DFT results

## Pd4GaGe3 in Pm
DFT-r2SCAN results
magnetic moment: 0.00 μB per atom

## CaBi4O8 in P-1
DFT-r2SCAN results
formation energy per atom: -1.40 eV atom⁻¹

## Hf4ON in P21/c
r2SCAN+rVV10 results
mean atomic volume: 15.1 A^3/atom

## Y2Sc2Ge2O in I4/mmm, no spin
DFT-r2SCAN results
mean atomic volume: 19.8 A^3/atom

## Zr3Rh7Si4 in C2/m, (112) facet
DFT-r2SCAN results
DFT-r2SCAN H2O adsorption energy: -0.99 eV
DFT-r2SCAN NH3 adsorption energy: -1.31 eV
adsorption energy of H2O relative to that of NH3 at the r²SCAN level: 0.314 eV

## Hg3SeS2 in Cc
the study of doping limits (r2SCAN+rVV10, against HSE06's band edges) results
p-type doping limit relative to the valence band maximum: 0.03 eV

## Cu2AlBSe4 in I-4
DFT-r2SCAN results
mean atomic volume: 19.2 A^3/atom

## Li2In2GeSe6 in Cc, (110) facet
r2SCAN+rVV10 results
E_surf: 0.38 J m-2

## MnZn in Fd-3m
DFT-r2SCAN results
magnetic moment: 0.00 μB per atom

## Nb2MoB2 in P4/mbm
DFT-r2SCAN results
mean atomic volume: 12.2 A^3/atom

## Ca2Pd2Ag in Immm
RPBE results
RPBE adsorption energy of N: 0.99 eV

## chalcopyrite CdSnAs2 in I-42d
DFT-r2SCAN results
shear modulus of elasticity: 26 GPa
modulus of elasticity: 67 GPa
experimental value: Young's modulus = 75 GPa

## GeSeS in I212121, (100) facet
HSE06, as a correction to r2SCAN+rVV10 results
E_vac − E_VBM (HSE06): 6.70 eV
E_vac − E_CBM (HSE06, most stable face): 3.99 eV

## CuSn2Sb3 in Cc
DFT-r2SCAN results
formation energy per atom: 0.01 eV atom⁻¹

## Hg2ZnS3 in Cc
r2SCAN+rVV10 results
formation energy per atom: -0.45 eV atom⁻¹

## Lu3Hg5Tl in P63/mcm
DFT-r2SCAN results
formation energy per atom: -0.35 eV atom⁻¹

## AgCd2AlSe4 in I-42m, element: Se, face: (0 0 1)
r2SCAN+rVV10 results
formation energy of a surface Se vacancy: 2.02 eV

## zircon-type ScAsO4 in I41/amd, (100) surface
HSE06, as a correction to r2SCAN results
E_vac − EC (HSE06): 3.16 eV
E_vac − E_VBM (HSE06): 9.25 eV

## HfNbC in Pnma
DFT-r2SCAN results
mean atomic volume: 15.2 A^3/atom

## Mg4Cu in C2/m
DFT-r2SCAN results
magnetic moment: 0.00 μB per atom

## Ba(ClO3)2·H2O in C2/c, (110) facet
r2SCAN+rVV10 results
remark: about 0.3 eV more on a face of like energy
electron affinity Eea calculated with a semilocal XC functional: 1.59 eV
depth of the valence band maximum below the vacuum level in semilocal DFT: 7.34 eV

## YSc2Mg2 in Cmcm
DFT-PBEsol results
mass density: 3.10 g/cm^3
ΔE vs. competing phases: 27 meV atom⁻¹
Fermi-level density of states: 1.43 per eV per atom

## Cs3YTe3 in C2/m, (22-1) facet
DFT-r2SCAN results
E_surf: 0.17 J m-2

## Bi11MnF36 in C2
r2SCAN0 results
calculated band gap: 5.23 eV

## Sr2RhO3 in Immm, point defect P(i)
DFT-r2SCAN results
volume change on inserting one P atom: 24.2 Å³
ΔM_tot of the cell on adding one P atom: 3.58 Bohr magnetons

## CdNb2O6 in Pbcn, (010) surface
DFT-r2SCAN results
ionization potential: 7.66 eV

## Ni3TeO6 in R3
DFT-r2SCAN results
shear modulus of elasticity: 86 GPa
modulus of elasticity: 224 GPa

## CeRu2CP in Cmcm, (132) facet
DFT-r2SCAN results
E_surf: 1.78 J m-2

## Mg2Zn11 in Pm-3
r2SCAN+rVV10 results
shear modulus of elasticity: 49 GPa
modulus of elasticity: 125 GPa

## Ca4MnO5 in I4/m
r2SCAN+U results
mean atomic volume: 13.2 A^3/atom

## Pb15Ti16ReO48 in Cm
DFT-r2SCAN results
formation energy per atom: -2.48 eV atom⁻¹

## Ca5Au3 in I4/mcm, (102) facet
DFT-r2SCAN results
E_surf: 0.63 J m-2